Calculated properties

r2SCAN meta-GGA predicts that an O atom (bonded to 1 In, 1 Ga and 2 Zn; 2.96 Å from the defect) at an O vacancy (charge +2; the missing O was bonded to 1 In, 1 Ga and 2 Zn; nearest metals Zn at 1.9 Å, Ga at 2.0 Å, Zn at 2.4 Å, In at 2.5 Å and Ga at 3.2 Å) in amorphous InGaZnO4 (remark: not checked against measurements; a learned potential made the glass; without the cell's charged background, about 0.2 eV higher per unit of positive charge; with the core hole its sign may differ) has an initial-state chemical shift of the O 1s binding energy from its mean in the defect-free film of 0.26 eV and an O 1s binding energy shift without final-state effects, relative to the same atom in the absence of the defect of 0.22 eV.
transition-state theory on r2SCAN+rVV10 gives the reaction SiH3* → SiH2* + H* (further dissociation; following SiH3(NiPr2) → SiH3* + NiPr2*; the grafted Si is bonded to one O of the surface) on bare α-Al2O3(0001) (1.37 nm² cell) (remark: not checked against measurements) a log10(k/s⁻¹) at 100 °C of 8.0, a log10(k/s⁻¹) at 200 °C of 8.9, a log10(k/s⁻¹) at 300 °C of 9.4 and a log10(k/s⁻¹) at 400 °C of 9.8.
DD-PBE0 on HSE06 geometries predicts that Ti on Ga's site next to Zn on Ga's site in β-Ga2O3 (C2/m) (charge +1, spin 1/2, on the Ga site with 4 O at a mean 1.84 Å and the Ga site with 6 O at a mean 2.00 Å, about C1 symmetry, nucleus: Ga with 6 O at 1.93 to 2.07 Å, 2.04 Å from the atom with the most spin) has a net spin within the atom's Voronoi cell of -0.006 electrons.
r2SCAN meta-GGA predicts that yttrium diffusing by the vacancy mechanism in tungsten silicide (I4/mmm) (W-site substitutional–vacancy pair, vacancy also on the W site) (remark: this method missed its lab check; may not be converged with the cell's size; an upper bound) has an activation energy of diffusion at a fixed vacancy concentration of 5.82 eV.
B2GP-PLYP-D3(BJ)//ωB97X-D3(BJ) gives the gas-phase dissociative electron attachment e⁻ + CoCp(NCMe) → CoCp⁻ + MeCN (NCMe: acetonitrile) (remark: not checked against measurements; a ground state's spin is unsure; spin-contaminated; a structure keeps a stray imaginary mode) an E_th (thermochemical, 0 K) of 0.14 eV.
r2SCAN molecular dynamics predicts that the recoil ejection of HfF5 from the surface of originally bare monoclinic HfO₂(1̄11) on which O has been replaced by 2 F at 10.7 per nm² (outward normal recoil on the HfF₅ moiety as a whole, bridging ligands shared with neighbours included, surface coordination 2 Hf-F/3 F-Hf, Hf 1.89 Å down from the highest atom, 1.31 nm² surface cell, 0 K, 8.789 eV, one trajectory) (remark: may be off, as the trajectory didn't conserve energy well) has an angle between the HfF₄ velocity and the surface normal at the moment of escape of 3 °, a lateral KE of the ejected HfF₄ as it comes clear of 0.00 eV, an internal kinetic energy E_kin,int of HfF₄ on clearing the surface of 1.02 eV, an E_kin of the slab at the instant the ejected HfF₄ clears the surface of 2.34 eV and a Δr_max of the slab atoms as the ejected HfF₄ comes clear of 1.21 Å.
rev-vdW-DF2 predicts that the dissociation of adsorbed AlH(CH₃)₂ into adsorbed Al(CH₃)₂ and H on the Cl-covered, Al-terminated Al₃Ti(110) surface (10.0 Cl nm⁻²) (surface cell area 1.4 nm²) (remark: this method missed its lab check on clean surfaces' barriers; the layer has a lower arrangement that the search missed; the barrier may be far too high, as the path may not begin at the reactant's lowest pose; the saddle has no imaginary mode on a rigid slab; the surface itself rearranges; may include a further rebuilding of the surface; any barrier to entering the layer is left out) has a saddle-point energy with respect to the gaseous reactant of -0.96 eV.
r2SCAN on HSE06 geometries gives a silicon-on-hafnium antisite defect next to a silicon-on-hafnium antisite defect (Si_Hf–Si_Hf) in zircon-type hafnium(IV) silicate (charge +1, spin 1/2, about C1 symmetry, nucleus: Hf with 8 O at 2.07 to 2.30 Å, 4.23 Å from the atom with the most spin) (remark: the isotropic part lacks core polarization) an A_iso(¹⁷⁷Hf) of -1.30 MHz and a dipolar ¹⁷⁷Hf hyperfine coupling constant T (A∥ = a_iso + 2T) of 0.14 MHz.